Within r2SCAN+rVV10, a surface Al atom (bonded to 6 Ni and 4 Al, and to F of the adsorbate; 0.1 Å above the adsorbate-free surface's top heavy atom) beside intact adsorbed TiF4 on bare NiAl(110) surface (adsorbate coverage of 1.08 per nm²) is found to have a shortest bond length Al-Ni of 2.46 Å, a longest bond length Al-Ni of 2.64 Å, a shortest bond length Al-Al of 2.86 Å, a longest bond length Al-Al of 3.01 Å and a bond length Al-F (to the adsorbate) of 1.90 Å.